DFT (r2SCAN) gives AuY5Zn4 (P4/mmm) a reflectivity at 450 nm of 46 %, a reflectivity at 550 nm of 48 %, a reflectivity at 633 nm of 48 % and a reflectivity at 650 nm of 49 %. DFT (r2SCAN) gives IrPtGe2 (P21/m) a reflectivity at 450 nm of 48 %, a reflectivity at 550 nm of 47 %, a reflectivity at 633 nm of 48 % and a reflectivity at 650 nm of 48 %. DFT (r2SCAN) predicts that Mg8Pd2Zn (C2/m) has a reflectivity at 450 nm of 74 %, a reflectivity at 550 nm of 78 %, a reflectivity at 633 nm of 80 % and a reflectivity at 650 nm of 80 %. DFT (r2SCAN) predicts that SiV3Zr2 (P63/mmc) has a reflectivity at 450 nm of 53 %, a reflectivity at 550 nm of 53 %, a reflectivity at 633 nm of 57 % and a reflectivity at 650 nm of 57 %. r²SCAN+rVV10 gives AuBi6Rh (R-3) a reflectivity at 450 nm of 66 %, a reflectivity at 550 nm of 68 %, a reflectivity at 633 nm of 70 % and a reflectivity at 650 nm of 71 %. DFT (r2SCAN) predicts that Hf6RuZn (I4/mmm) has a reflectivity at 450 nm of 52 %, a reflectivity at 550 nm of 56 %, a reflectivity at 633 nm of 58 % and a reflectivity at 650 nm of 57 %. DFT (r2SCAN) predicts that AgGa2Mg (C2/c) has a reflectivity at 450 nm of 77 %, a reflectivity at 550 nm of 77 %, a reflectivity at 633 nm of 78 % and a reflectivity at 650 nm of 79 %. DFT (r2SCAN) gives Al2BPt6 (Fm-3m) a reflectivity at 450 nm of 58 %, a reflectivity at 550 nm of 65 %, a reflectivity at 633 nm of 61 % and a reflectivity at 650 nm of 60 %. DFT (r2SCAN) predicts that AgAu2Pt (P4/mmm) has a reflectivity at 450 nm of 56 %, a reflectivity at 550 nm of 61 %, a reflectivity at 633 nm of 63 % and a reflectivity at 650 nm of 63 %. DFT (r2SCAN) gives B6BaNi12 (R-3m) a reflectivity at 450 nm of 48 %, a reflectivity at 550 nm of 53 %, a reflectivity at 633 nm of 57 % and a reflectivity at 650 nm of 59 %. DFT (r2SCAN) predicts that Ga2PdY (Cmcm) has a reflectivity at 450 nm of 48 %, a reflectivity at 550 nm of 52 %, a reflectivity at 633 nm of 54 % and a reflectivity at 650 nm of 54 %. DFT (r2SCAN) gives CGeV3 (Cmcm) a reflectivity at 450 nm of 47 %, a reflectivity at 550 nm of 51 %, a reflectivity at 633 nm of 56 % and a reflectivity at 650 nm of 57 %. DFT (r2SCAN) predicts that AgNbZr (P4/nmm) has a reflectivity at 450 nm of 56 %, a reflectivity at 550 nm of 59 %, a reflectivity at 633 nm of 56 % and a reflectivity at 650 nm of 56 %. DFT (r2SCAN) predicts that N2Sc7Sn3 (I4/mmm) has a reflectivity at 450 nm of 40 %, a reflectivity at 550 nm of 43 %, a reflectivity at 633 nm of 46 % and a reflectivity at 650 nm of 46 %. DFT (r2SCAN) predicts that BGeLa2Pd6 (R-3m) has a reflectivity at 450 nm of 43 %, a reflectivity at 550 nm of 50 %, a reflectivity at 633 nm of 49 % and a reflectivity at 650 nm of 49 %. DFT (r2SCAN) predicts that Bi5GaPt4 (C2/m) has a reflectivity at 450 nm of 56 %, a reflectivity at 550 nm of 60 %, a reflectivity at 633 nm of 61 % and a reflectivity at 650 nm of 62 %. r²SCAN+rVV10 gives SbTm3 (P42/n) a reflectivity at 450 nm of 37 %, a reflectivity at 550 nm of 44 %, a reflectivity at 633 nm of 49 % and a reflectivity at 650 nm of 50 %. DFT (r2SCAN) gives Ac3Pt4Si2 (C2/m) a reflectivity at 450 nm of 42 %, a reflectivity at 550 nm of 52 %, a reflectivity at 633 nm of 58 % and a reflectivity at 650 nm of 59 %. DFT (r2SCAN) predicts that HfNiSc (Pnma) has a reflectivity at 450 nm of 43 %, a reflectivity at 550 nm of 44 %, a reflectivity at 633 nm of 49 % and a reflectivity at 650 nm of 50 %. DFT (r2SCAN) predicts that ZrIn3 (Pm-3m) has a reflectivity at 450 nm of 53 %, a reflectivity at 550 nm of 59 %, a reflectivity at 633 nm of 54 % and a reflectivity at 650 nm of 53 %. DFT (r2SCAN) gives BaCu2Sn (R-3m) a reflectivity at 450 nm of 41 %, a reflectivity at 550 nm of 46 %, a reflectivity at 633 nm of 50 % and a reflectivity at 650 nm of 49 %. r²SCAN+rVV10 gives BaNiSb2 (Fmm2) a reflectivity at 450 nm of 40 %, a reflectivity at 550 nm of 44 %, a reflectivity at 633 nm of 52 % and a reflectivity at 650 nm of 52 %. DFT (r2SCAN) predicts that Ag4Ba2In3Mg (P-4m2) has a reflectivity at 450 nm of 58 %, a reflectivity at 550 nm of 66 %, a reflectivity at 633 nm of 65 % and a reflectivity at 650 nm of 65 %. DFT (r2SCAN) predicts that CeFeSi (P4/nmm) has a reflectivity at 450 nm of 44 %, a reflectivity at 550 nm of 46 %, a reflectivity at 633 nm of 50 % and a reflectivity at 650 nm of 51 %.